DFT results

compound  system  method  remark  result
dissociation of adsorbed SiI₂N(CH₃)₂ into adsorbed N(CH₃)₂ and SiI₂ on the (110) surface of tetragonal MoSi₂, Mo/Si-terminated  -  harmonic transition-state theory on RPBE//rev-vdW-DF2  an adsorbate has partly split; the barrier may be far too high, as the path may not begin at the reactant's lowest pose  log10(kf/s⁻¹) at 200 °C -3.4; log10(kf/s⁻¹) at 300 °C -0.7; log10(kf/s⁻¹) at 400 °C 1.3
the reaction MoOF4* → MoF4* + O* on Mo(110) precovered with 10.7 Si per nm²  1.12 nm² cell  harmonic transition-state theory on optB88-vdW//rev-vdW-DF2  the same calculation in rev-vdW-DF2 missed its lab check on clean surfaces' barriers; the path may rise further; only an estimate, as no saddle converged; may be too fast, as any rise to the separated fragments isn't counted; further bonds break past the saddle  log10(kf/s⁻¹) at 200 °C 9.0; log10(kf/s⁻¹) at 300 °C 9.5; log10(kf/s⁻¹) at 400 °C 9.9; log10 of the reactive sticking coefficient at 300 °C 0.0
reaction Ti(CH3CH(CH3)O)2* → Ti(CH3CH(CH3)O)* + CH3CH(CH3)O* on Si/Ti-terminated C54-TiSi2(131) (axes a < b < c)  -  harmonic transition-state theory on rev-vdW-DF2  this method missed its lab check on barriers  log10(kf/s⁻¹) at 200 °C -3.4; log10(kf/s⁻¹) at 300 °C -0.4; log10(kf/s⁻¹) at 400 °C 1.7; log10 of the reverse reaction rate per site in s⁻¹ at unit coverages and 300 °C 8.0
elementary step AlH(CH₃)* → Al(CH₃)* + H* on the Al/Cu-terminated η2-CuAl(001) surface, with cell axes ordered b < c < a  -  harmonic transition-state theory on optB88-vdW//rev-vdW-DF2  the same calculation in rev-vdW-DF2 missed its lab check on barriers  log10(kf/s⁻¹) at 200 °C 4.7; log10(kf/s⁻¹) at 300 °C 6.3; log10(kf/s⁻¹) at 400 °C 7.4; log10 of the reverse reaction rate per site in s⁻¹ at unit coverages and 300 °C 8.4
the reaction Si2H6* → SiH3SiH2* + H* on Ni/Si-terminated NiSi(111) precovered with 2.6 PF3 per nm²  1.16 nm² cell  harmonic transition-state theory on r2SCAN+rVV10//rev-vdW-DF2  the same calculation in rev-vdW-DF2 missed its lab check on clean surfaces' barriers; the layer rearranges into a higher form than its reference, and a lower one may exist  log10(kf/s⁻¹) at 200 °C 10.5; log10(kf/s⁻¹) at 300 °C 10.8; log10(kf/s⁻¹) at 400 °C 10.9; log10 of the reverse reaction rate per site in s⁻¹ at unit coverages and 300 °C -1.3
Langmuir–Hinshelwood step Ni(tmeda)Cl₂* + Zn* → Ni(tmeda)Cl* + ZnCl* on Ni(111)  tmeda: tetramethylethylenediamine  harmonic transition-state theory on rev-vdW-DF2  this method missed its lab check on barriers; only an estimate, as no saddle converged  log10 k_fwd (s⁻¹ per site, unit coverages) at 200 °C 10.1; log10 k_fwd (s⁻¹ per site, unit coverages) at 300 °C 10.4; log10 k_fwd (s⁻¹ per site, unit coverages) at 400 °C 10.7; log10 of the reverse reaction rate per site in s⁻¹ at unit coverages and 300 °C 2.2
the reaction Al(CH3)Br* → Al(CH3)* + Br* on Al-terminated D023-ZrAl3(110)  -  harmonic transition-state theory on r2SCAN+rVV10//rev-vdW-DF2  the same calculation in rev-vdW-DF2 missed its lab check on barriers  log10(kf/s⁻¹) at 200 °C 11.6; log10(kf/s⁻¹) at 300 °C 11.7; log10(kf/s⁻¹) at 400 °C 11.8; log10 of the reverse reaction rate per site in s⁻¹ at unit coverages and 300 °C 10.1
step Ti(CH₃CH(CH₂)O)* → Ti* + CH₃CH(CH₂)O* on the Si/Ti-terminated Ti₅Si₃(0001) surface  -  harmonic transition-state theory on r2SCAN+rVV10//rev-vdW-DF2  the same calculation in rev-vdW-DF2 missed its lab check on barriers; run without spin, with rev-vdW-DF2's change with spin added; the barrier may be too low, as DFT didn't follow the whole path  log10(kf/s⁻¹) at 200 °C -2.5; log10(kf/s⁻¹) at 300 °C 0.2; log10(kf/s⁻¹) at 400 °C 2.1
the reaction Cu(CH3N(CH3)CH2C(CH3)O)* → Cu* + CH3N(CH3)CH2C(CH3)O* on Al/Cu-terminated θ-CuAl2(101)  -  harmonic transition-state theory on optB88-vdW//rev-vdW-DF2  the same calculation in rev-vdW-DF2 missed its lab check on barriers; the saddle has no imaginary mode on a rigid slab; the barrier may be too low, as DFT didn't follow the whole path; an earlier saddle may be higher  log10(kf/s⁻¹) at 200 °C 7.2; log10(kf/s⁻¹) at 300 °C 8.1; log10(kf/s⁻¹) at 400 °C 8.8; log10 of the reverse reaction rate per site in s⁻¹ at unit coverages and 300 °C 6.5
the reaction Ni(CH2CHCH2)2* → Ni(CH2CHCH2)(CH2CCH2)* + H* on Si-terminated NiSi2(111) precovered with 5.2 CH3 per nm²  1.15 nm² cell  harmonic transition-state theory on r2SCAN+rVV10//rev-vdW-DF2  the same calculation in rev-vdW-DF2 missed its lab check on clean surfaces' barriers; the surface itself rearranges; may be too fast, as any rise to the separated fragments isn't counted  log10(kf/s⁻¹) at 200 °C -3.8; log10(kf/s⁻¹) at 300 °C -0.9; log10(kf/s⁻¹) at 400 °C 1.2; log10 γ (reaction probability per gas-phase collision with the surface, no blocking by the layer, 300 °C) -3.8
Cu(cyclo-CCHCHCHCH)* → Cu* + cyclo-CCHCHCHCH* on Cu(111)  -  harmonic transition-state theory on RPBE//rev-vdW-DF2  an adsorbate's ring lies on the surface, and has nearly left its metal  log10(kf/s⁻¹) at 200 °C 6.1; log10(kf/s⁻¹) at 300 °C 7.2; log10(kf/s⁻¹) at 400 °C 8.0
splitting of surface-bound CH₃CHCH₂ into surface-bound CH₂CHCH₂ and H on the Al/Rh-terminated (110) face of RhAl already carrying 5.9 Al(CH₃) adsorbates per square nanometer  1.01 nm² cell  harmonic transition-state theory on RPBE//rev-vdW-DF2  the layer rearranges into a higher form than its reference, and a lower one may exist  log10(kf/s⁻¹) at 200 °C -27.7; log10(kf/s⁻¹) at 300 °C -21.0; log10(kf/s⁻¹) at 400 °C -16.3; log10 γ (reaction probability per gas-phase collision with the surface, no blocking by the layer, 300 °C) -37.4
reaction tmeda* → CH3N(CH2)CH2CH2N(CH3)CH3* + H* on Al-terminated Ni2Al3(10-11)  tmeda: tetramethylethylenediamine  harmonic transition-state theory on optB88-vdW//rev-vdW-DF2  the same calculation in rev-vdW-DF2 missed its lab check on barriers  log10(kf/s⁻¹) at 200 °C 0.9; log10(kf/s⁻¹) at 300 °C 3.0; log10(kf/s⁻¹) at 400 °C 4.5; log10 of the reverse reaction rate per site in s⁻¹ at unit coverages and 300 °C -3.4; log10 of the reactive sticking coefficient at 300 °C -2.0
the reaction CF3C(O)CC(CF)O* → CF3C(O)CCO* + CF* on Rh(100)  -  harmonic transition-state theory on r2SCAN+rVV10//rev-vdW-DF2  the same calculation in rev-vdW-DF2 missed its lab check on barriers  log10(kf/s⁻¹) at 200 °C 4.5; log10(kf/s⁻¹) at 300 °C 6.2; log10(kf/s⁻¹) at 400 °C 7.3; log10 of the reverse reaction rate per site in s⁻¹ at unit coverages and 300 °C -0.2
reaction Ru(chd)(CO)3* → Ru(CO)3* + chd* on Ru(10-15) precovered with 5.9 O per nm²  1.69 nm² cell, chd: 1,3-cyclohexadiene  harmonic transition-state theory on optB88-vdW//rev-vdW-DF2  the same calculation in rev-vdW-DF2 missed its lab check on clean surfaces' barriers; a ligand is bound by another atom than usual; the layer rearranges into a higher form than its reference, and a lower one may exist; an adsorbed state may be short-lived; the barrier may be far too high, as the path may not begin at the reactant's lowest pose; the search may have missed a lower arrangement of the layer; DFT didn't follow the whole path; may be too fast, as any rise to the separated fragments isn't counted  log10(kf/s⁻¹) at 200 °C -1.1; log10(kf/s⁻¹) at 300 °C 1.6; log10(kf/s⁻¹) at 400 °C 3.6
reaction Al(C2H5)(Cp)* → Al(C2H5)* + (Cp)* on Al-terminated NiAl(100)  -  harmonic transition-state theory on RPBE//rev-vdW-DF2  an adsorbate's ring lies on the surface, and has nearly left its metal  log10(kf/s⁻¹) at 200 °C 10.0; log10(kf/s⁻¹) at 300 °C 10.6; log10(kf/s⁻¹) at 400 °C 11.0